Computed values

| formula | system | theory | remark | dissociation energy D_0 [eV] |
|---|---|---|---|---|
| gas-phase elimination of atomic chlorine from HfCl2(NH2)⁺ yielding HfCl(NH2)⁺ | - | ωB97M-V//ωB97X-D3(BJ) | not checked against measurements | 5.04 |
| the gas-phase dissociation Ti(CH2SiMe3)Cl3⁺ → TiCl3 + CH2SiMe3⁺ (rearranged) | - | ωB97M-V//ωB97X-D3(BJ) | not checked against measurements; the ion is at best metastable | -0.60 |
| gas-phase fragmentation pathway [CoI]⁺ → [I]⁺ + Co | - | ωB97M-V//ωB97X-D3(BJ) | not checked against measurements; includes a large, rough spin-orbit shift | 4.87 |
| gas-phase dissociation GeMe2(CF3)⁺ → GeMe2⁺ + CF3 | - | ωB97M-V//ωB97X-D3(BJ) | not checked against measurements | 2.76 |
| gas-phase reaction IrO(OH)⁻ → Ir(OH) + O⁻ | - | ωB97M-V//ωB97X-D3(BJ) | not checked against measurements; unsure, as CCSD(T) disagrees; includes a large, rough spin-orbit shift | 6.05 |
| gas-phase dissociation Sn(vinyl)3⁺ → Sn(vinyl)2⁺ + C2H3 | - | ωB97M-V//ωB97X-D3(BJ) | not checked against measurements | 3.39 |
| gas-phase dissociation AsH2(OtBu)⁻ → AsH2 + OtBu⁻ | - | ωB97M-V//ωB97X-D3(BJ) | not checked against measurements; the ion is at best metastable | 0.72 |
| the gas-phase dissociation MoO2(acac)2⁻ → MoO(acac)2⁻ + O | acac: acetylacetonato | ωB97M-V//ωB97X-D3(BJ) | not checked against measurements; a ground state's spin is unsure | 6.07 |
| FeBr2(CO) + CO⁺ product channel in the gas-phase dissociation of FeBr2(CO)2⁺ | - | ωB97M-V//ωB97X-D3(BJ) | not checked against measurements; a ground state's spin is unsure | 5.73 |
| gas-phase dissociation IrCp(thf)⁻ (in loosely held pieces) → Ir(thf) + Cp⁻ | thf: tetrahydrofuran | ωB97M-V//ωB97X-D3(BJ) | not checked against measurements; includes a large, rough spin-orbit shift; a ground state's spin is unsure | 1.97 |
| gas-phase dissociation V(OiPr)3⁺ → V(OiPr)2⁺ + OiPr | - | ωB97M-V//ωB97X-D3(BJ) | not checked against measurements | 3.92 |
| GaF2⁺ formation via neutral loss of NH2 from GaF2(NH2)⁺ in the gas phase | - | ωB97M-V//ωB97X-D3(BJ) | not checked against measurements | 2.64 |
| gas-phase dissociation GeH2(py)⁺ → GeH(py)⁺ + H | py: pyridine | ωB97M-V//ωB97X-D3(BJ) | not checked against measurements | 1.87 |
| the gas-phase dissociation AuH⁺ → Au⁺ + H | - | ωB97M-V//ωB97X-D3(BJ) | not checked against measurements; unsure, as CCSD(T) disagrees | 1.93 |
| PH2I⁻(g) → PH2⁻(g) + I(g) | - | ωB97M-V//ωB97X-D3(BJ) | not checked against measurements | 2.05 |
| gas-phase dissociation GeMe3(NMe2)⁺ → GeMe3⁺ + NMe2 | - | ωB97M-V//ωB97X-D3(BJ) | not checked against measurements | 2.24 |
| gas-phase dissociation Zn(OMe)⁺ → Zn⁺ + OCH3 | - | ωB97M-V//ωB97X-D3(BJ) | not checked against measurements; the ion is at best metastable | 2.09 |
| gas-phase reaction TiFCl2⁻ → TiCl2 + F⁻ | - | ωB97M-V//ωB97X-D3(BJ) | not checked against measurements | 4.48 |
| bond cleavage in isolated VF⁻ to give V + F⁻ | - | ωB97M-V//ωB97X-D3(BJ) | not checked against measurements; a ground state's spin is unsure | 3.15 |
| gas-phase reaction RuCl3(NH2)⁻ → RuCl2(NH2) + Cl⁻ | - | ωB97M-V//ωB97X-D3(BJ) | not checked against measurements; a ground state's spin is unsure | 2.42 |
| the gas-phase dissociation InH2(NH3)⁻ (in loosely held pieces) → InH(NH3)⁻ (as loosely held pieces) + H | - | ωB97M-V//ωB97X-D3(BJ) | not checked against measurements | 2.64 |
| gas-phase dissociation SnCl(OMe)⁺ → SnCl + OCH3⁺ (rearranged) | - | ωB97M-V//ωB97X-D3(BJ) | not checked against measurements | 1.26 |
| gas-phase dissociation TiCl2(OtBu)⁻ → TiCl(OtBu)⁻ + Cl | - | ωB97M-V//ωB97X-D3(BJ) | not checked against measurements | 5.11 |
| gas-phase dissociation CH3C≡CH⁺ → CH2C≡CH + H⁺ | parent molecule: propyne | ωB97M-V//ωB97X-D3(BJ) | not checked against measurements | 7.25 |
| the gas-phase dissociation LaH⁺ → La + H⁺ | - | ωB97M-V//ωB97X-D3(BJ) | not checked against measurements; includes a large, rough spin-orbit shift; an atom's spin-orbit lowering may be too small | 10.67 |
| gas-phase dissociation InH(OMe)⁺ → InH + OCH3⁺ (rearranged) | - | ωB97M-V//ωB97X-D3(BJ) | not checked against measurements | 1.97 |
| the gas-phase dissociation CuCp(CO)⁺ → CuCp⁺ + CO | - | ωB97M-V//ωB97X-D3(BJ) | not checked against measurements | 1.50 |
| the gas-phase dissociation SnCl3(NHtBu)⁺ → SnCl3 + NHtBu⁺ (rearranged) | - | ωB97M-V//ωB97X-D3(BJ) | not checked against measurements; the ion is at best metastable | -0.83 |
| gas-phase dissociation IrCp(CO)(CNMe)⁻ → IrCp(CO)⁻ + CNMe | CNMe: methyl isocyanide | ωB97M-V//ωB97X-D3(BJ) | not checked against measurements; the ion is at best metastable; a dipole-bound anion wouldn't show in this basis | 1.15 |
| the gas-phase dissociation GeF3(NH2)⁻ → GeF2(NH2)⁻ + F | - | ωB97M-V//ωB97X-D3(BJ) | not checked against measurements | 3.24 |
| gas-phase dissociation Si(NMe2)2(NEtMe)⁻ → Si(NMe2)2 + NEtMe⁻ | - | ωB97M-V//ωB97X-D3(BJ) | not checked against measurements | 2.45 |
| gas-phase dissociation PCl2(SMe)⁺ → PCl2⁺ + SMe | - | ωB97M-V//ωB97X-D3(BJ) | not checked against measurements | 2.20 |